With TPSS, we obtain for Ga5SbN4As2 [P3m1] a calculated bandgap of 0.00 eV.
With LDA, we obtain for Ge3C [P3m1] (at 4 GPa) a calculated bandgap of 0.00 eV.
With PET-OMat-S (machine-learned potential), we obtain for In4Te2SeS [Cm] (-0.75% biaxial strain in the (100) plane) a strain energy of 0.522 meV/atom and an average in-plane stress (tensile positive) of -0.362 GPa.
Calculations on SnGe2SiO8 [C2/m] with LDA yield an electron band mass of 0.28 m₀.
With PBEsol, we obtain for PtVTe4 [P-3m1] an E_form of -0.33 eV atom⁻¹.
Calculations on Hg2SeTe [P3m1] (with the lattice vectors of Cd2SeTe) with Stillinger-Weber (force field) yield a bulk elastic modulus of 47 GPa.
With PBEsol, we obtain for Cu3Au-type Cu3Pd a bulk elastic modulus of 176 GPa.
Calculations on α-quartz silicon(IV) oxide with MACE-MPA-0 (machine-learned potential) yield a G_Hill of 42.37 GPa, a Young's modulus (Voigt–Reuss–Hill average) of 90.56 GPa, a single-crystal elastic constant C11 of 86.01 GPa, a single-crystal elastic constant C12 of 1.30 GPa, a single-crystal elastic constant C13 of 12.15 GPa and a single-crystal elastic constant C33 of 93.15 GPa. In the lab, it shows a shear modulus of 45 GPa (quartz, isotropic polycrystalline average), a Young's modulus of 76 GPa (quartz, single crystal, whisker, along whisker axis), a C11 of 86.8 GPa (α-quartz, single crystal, 293 K, ultrasonic), a C12 of 7.09 GPa (α-quartz, single crystal, 293 K, ultrasonic), a C13 of 11.91 GPa (quartz, single crystal, constant electric field) and a C33 of 106.1 GPa (α (trigonal), single crystal, 298 K).
Calculations on SiGe5N8 [Pm] ((001) in-plane biaxial strain of -0.8%) with RPBE yield a calculated smallest valence-to-conduction band gap at the same k-point of 2.808 eV.
Calculations on TiMg2GeO6 [R3] with r2SCAN+rVV10 yield a calculated smallest valence-to-conduction band gap at the same k-point of 3.777 eV.
With r2SCAN, we obtain for CoPdLa2Si4 [Amm2] a DOS near EF (about ±0.2 eV) of 0.316 states/eV per atom.
Calculations on Sc2InGaO6 [R3] (-2.25% biaxial strain in the (0001) plane, other dimensions held) with PET-OMat-S (machine-learned potential) yield a strain energy of 17.16 meV/atom and an average in-plane stress (tensile positive) of -10.99 GPa.
With PET-OMAD-S (machine-learned potential), we obtain for MoReO6 [P21/m] (shear strain of +4.5% between the [001] and [010] directions) (remark: doubtful) a strain energy of 17.07 meV/atom and a tangential stress of 9.087 GPa.
With MACE-MPA-0+D3(BJ) (machine-learned potential), we obtain for delafossite CuInO2 [R-3m] a single-crystal elastic constant C44 of 12.78 GPa.
With MACE-MPA-0 (machine-learned potential), we obtain for RuCoRh [P3m1] a cell volume per atom of 13.2 Å3/atom.
Calculations on CsNa5S6 [Amm2] with LDA yield a ρ of 2.581 g/cc, an average nearest-neighbor distance of 2.489 Å, a lattice parameter a of 5.235 Å, a unit-cell parameter b of 13.54 Å, a lattice parameter c of 7.993 Å and a ⟨d⟩ from the Cs site to its 6 NNs of 3.187 Å.